First-principles data

Formula & Symmetry & Method & Remark & Energy relative to the Pmmn phase [meV atom⁻¹] \\
\hline
Ta2O5 & Pbam & revPBE & doubtful: it includes the strain energy of another functional's geometry & 45.46 \\
CuTe & P63/mmc & r²SCAN+D3(BJ) & doubtful & 67.51 \\